DFT results

According to DFT-HSE06, a complex of a Si-for-Ge substitution and a vacant O site (Si$_\text{Ge}$–Va$_\text{O}$) in rutile germanium dioxide (space group P4$_2$/mnm, #136) (charge +1, spin 1/2, about C2v symmetry, nucleus: Ge with 5 O at 1.83 to 1.90 Å, with the most spin, mean of 2 alike) (remark: this charge is never the stable one) has a quadrupole coupling eQVzz/h of ⁷³Ge of 18.3 MHz, a field-gradient asymmetry η of 0.40, a net spin on the atom (in its Voronoi cell) of 0.235 electrons, a net s spin on the atom (in its PAW sphere) of 0.060 electrons, a net p spin on the atom (in its PAW sphere) of 0.052 electrons and a net d spin on the atom (in its PAW sphere) of 0.013 electrons.